Computed values

alpha-Al2O3 [R-3c], interstitial Si, charge +2 by r2SCAN -> nearest-neighbor Si–O distance (3 O atoms) 1.66 Å, Si–O stretching force constant for the 3 nearest O neighbors 21.3 eV/Å², nearest-neighbor Si–Al distance 2.19 Å, spring constant for stretching between silicon and the closest aluminum atom 19.5 eV/Å²